DFT results

At the LAK + Landauer transport level, Mg at the Σ7 (0001) twist grain boundary in hcp Ru (substituting for Ru, 2.26 solute atoms per nm²) (remark: the same calculation in r2SCAN missed its lab check on pure metals' clean boundaries; may not be converged) shows an excess specific resistance relative to the clean boundary of 0.207 fΩ m², an AR of 0.840 fΩ m², a mean probability of electron backscattering at the interface of 58.7 % and a conductance per area from the Landauer formula of 0.6990 ×10¹⁵ S/m².